Simulation summary

Calculations on Ca₂NiSi in Amm2 with r2SCAN yield an interband ε2 at 3 eV of 8.3 and an interband ε2 at 5 eV of 5.4.
Calculations on beta-WB with r2SCAN yield an interband ε2 at 0.5 eV of 32, an interband ε2 at 0.75 eV of 38, an interband ε2 at 1 eV of 39, an interband ε2 at 1.25 eV of 26, an interband ε2 at 1.5 eV of 25 and an interband ε2 at 2 eV of 25.
Calculations on TiRh₄Zn₂Si in P4/mmm with r2SCAN yield an interband ε2 at 3 eV of 21 and an interband ε2 at 5 eV of 9.0.
Calculations on ordered Hf₀.₅Zr₀.₅Au₂ in P4/mmm with r2SCAN yield an interband ε2 at 3 eV of 14 and an interband ε2 at 5 eV of 12.
Calculations on Hf₂RhGa₃ in Cm with r2SCAN yield an interband ε2 at 0.5 eV of 82, an interband ε2 at 0.75 eV of 43, an interband ε2 at 1 eV of 38, an interband ε2 at 1.25 eV of 28, an interband ε2 at 1.5 eV of 21 and an interband ε2 at 2 eV of 19.
Calculations on B19 WIr in Pmma with r2SCAN yield an interband ε2 at 3 eV of 30 and an interband ε2 at 5 eV of 19.
With r2SCAN, we obtain for RhSbTe in P2₁/c an interband ε2 at 3 eV of 22 and an interband ε2 at 5 eV of 8.3.
With r2SCAN, we obtain for HfZrSbP in P6₃mc an interband ε2 at 0.5 eV of 56, an interband ε2 at 0.75 eV of 42, an interband ε2 at 1 eV of 33, an interband ε2 at 1.25 eV of 28, an interband ε2 at 1.5 eV of 23 and an interband ε2 at 2 eV of 14.
Calculations on Pd₈Ga₂Si in C2/m with r2SCAN yield an interband ε2 at 0.5 eV of 92, an interband ε2 at 0.75 eV of 48, an interband ε2 at 1 eV of 31, an interband ε2 at 1.25 eV of 27, an interband ε2 at 1.5 eV of 24 and an interband ε2 at 2 eV of 19.
With r2SCAN, we obtain for ZrNiPt₂ in I4/mmm an interband ε2 at 0.5 eV of 43, an interband ε2 at 0.75 eV of 34, an interband ε2 at 1 eV of 28, an interband ε2 at 1.25 eV of 26, an interband ε2 at 1.5 eV of 22 and an interband ε2 at 2 eV of 19.
Calculations on CaRh₂Sn in Fm-3m with r2SCAN yield an interband ε2 at 0.5 eV of 41, an interband ε2 at 0.75 eV of 40, an interband ε2 at 1 eV of 38, an interband ε2 at 1.25 eV of 32, an interband ε2 at 1.5 eV of 24 and an interband ε2 at 2 eV of 12.
Calculations on BaPtGe in P2₁3 with r2SCAN yield an interband ε2 at 0.5 eV of 19, an interband ε2 at 0.75 eV of 20, an interband ε2 at 1 eV of 21, an interband ε2 at 1.25 eV of 22, an interband ε2 at 1.5 eV of 20 and an interband ε2 at 2 eV of 13.
With r2SCAN, we obtain for Er₄RhIn in F-43m an interband ε2 at 3 eV of 13 and an interband ε2 at 5 eV of 7.9.
With r2SCAN, we obtain for SrCu₂Si₂ in I4/mmm an interband ε2 at 0.5 eV of 25, an interband ε2 at 0.75 eV of 20, an interband ε2 at 1 eV of 12, an interband ε2 at 1.25 eV of 9.7, an interband ε2 at 1.5 eV of 8.4 and an interband ε2 at 2 eV of 7.9.
Calculations on Li2Rh3B2 in Pbam with r2SCAN yield an interband ε2 at 0.5 eV of 36, an interband ε2 at 0.75 eV of 24, an interband ε2 at 1 eV of 25, an interband ε2 at 1.25 eV of 19, an interband ε2 at 1.5 eV of 19 and an interband ε2 at 2 eV of 17.
Calculations on Ca₂YZn₃ in P4/mmm with r2SCAN yield an interband ε2 at 3 eV of 9.1 and an interband ε2 at 5 eV of 4.4.
Calculations on SrLa₂AlN in P4/mmm with r²SCAN+rVV10 yield an interband ε2 at 3 eV of 7.7 and an interband ε2 at 5 eV of 6.2.
With r2SCAN, we obtain for Nb₃Mo₅ in Imm2 an interband ε2 at 3 eV of 20 and an interband ε2 at 5 eV of 20.
With r2SCAN, we obtain for Ti₄MnIr in P4/mmm an interband ε2 at 0.5 eV of 73, an interband ε2 at 0.75 eV of 49, an interband ε2 at 1 eV of 33, an interband ε2 at 1.25 eV of 28, an interband ε2 at 1.5 eV of 27 and an interband ε2 at 2 eV of 29.
With r2SCAN, we obtain for Ta2V3Mo in R-3m an interband ε2 at 0.5 eV of 48, an interband ε2 at 0.75 eV of 37, an interband ε2 at 1 eV of 36, an interband ε2 at 1.25 eV of 37, an interband ε2 at 1.5 eV of 42 and an interband ε2 at 2 eV of 38.
With r2SCAN, we obtain for Hf₃Zr₃AlBi₂ in P-62m an interband ε2 at 0.5 eV of 25, an interband ε2 at 0.75 eV of 28, an interband ε2 at 1 eV of 37, an interband ε2 at 1.25 eV of 32, an interband ε2 at 1.5 eV of 25 and an interband ε2 at 2 eV of 25.
Calculations on CaHf₂P₃ in P-3m1 with r2SCAN yield an interband ε2 at 3 eV of 13 and an interband ε2 at 5 eV of 10.
Calculations on Y2ZrPd9 in P4/mmm with r2SCAN yield an interband ε2 at 0.5 eV of 9.8, an interband ε2 at 0.75 eV of 3.1, an interband ε2 at 1 eV of 5.4, an interband ε2 at 1.25 eV of 5.6, an interband ε2 at 1.5 eV of 5.1 and an interband ε2 at 2 eV of 29.
Calculations on YAl2Ge in P4/mmm with r2SCAN yield an interband ε2 at 3 eV of 15 and an interband ε2 at 5 eV of 6.8.
Calculations on Zr₅Ga₂C₃ in R-3m with r2SCAN yield an interband ε2 at 0.5 eV of 31, an interband ε2 at 0.75 eV of 26, an interband ε2 at 1 eV of 20, an interband ε2 at 1.25 eV of 17, an interband ε2 at 1.5 eV of 20 and an interband ε2 at 2 eV of 18.
With r2SCAN, we obtain for SrGa₂Al₂ in I4/mmm an interband ε2 at 3 eV of 24 and an interband ε2 at 5 eV of 4.3.
With r2SCAN, we obtain for Y₂FeAu in P4/mmm an interband ε2 at 3 eV of 9.7 and an interband ε2 at 5 eV of 7.9.
Calculations on Mg₂Rh₄Ga₃ in C2/m with r2SCAN yield an interband ε2 at 3 eV of 11 and an interband ε2 at 5 eV of 7.7.
With r²SCAN+U, we obtain for Sr₂FeAlO₆ in Fm-3m an interband ε2 at 0.5 eV of 0.61, an interband ε2 at 0.75 eV of 0.95, an interband ε2 at 1 eV of 1.9, an interband ε2 at 1.25 eV of 4.6, an interband ε2 at 1.5 eV of 8.8 and an interband ε2 at 2 eV of 10.
Calculations on La₂RuC₄ in Ibam with r2SCAN yield an interband ε2 at 3 eV of 12 and an interband ε2 at 5 eV of 7.0.
Calculations on Sc₃PdO in I4/mcm with r2SCAN yield an interband ε2 at 3 eV of 9.7 and an interband ε2 at 5 eV of 8.0.
With r2SCAN, we obtain for BaAgZn in P6₃/mmc an interband ε2 at 3 eV of 3.1 and an interband ε2 at 5 eV of 3.4.